Calculations on the band of the C-C stretch of CH3 bonded to C (mixed with the rock of CH3 bonded to C; one mode per cell) at the reacting site before the step O-H* + O-Ru(EtCp)* → (O)2Ru* + EtCpH (earlier: Ru(EtCp)(dmpd) binds at O-H and loses dmpd as Hdmpd; dmpd = 2,4-dimethylpentadienyl) on amorphous SiO2 surface model (OH coverage = 4.1 nm⁻²) (lateral cell size 1.5 nm²) with rev-vdW-DF2 (remark: not checked against measurements; one small patch, and a learned potential made the glass) yield an I_IR per cell (E ⊥ surface) of 0.4 km/mol. With r2SCAN, we obtain for an In atom (bonded to 6 O; 3.67 Å from the defect) at interstitial H (charge -1; as H on metal; nearest metals Ga at 1.5 Å, In at 2.5 Å, Ga at 2.6 Å, Ga at 3.1 Å and In at 3.4 Å) in amorphous In-Ga oxide (In:Ga = 2:1) (remark: such values missed their lab check, which had only other elements; a learned potential made the glass; usually not the lowest form at this charge; includes a lasting rearrangement of the glass) a ¹¹⁵In quadrupolar coupling constant C_Q of 128 MHz and a quadrupolar asymmetry parameter η_Q of 0.29.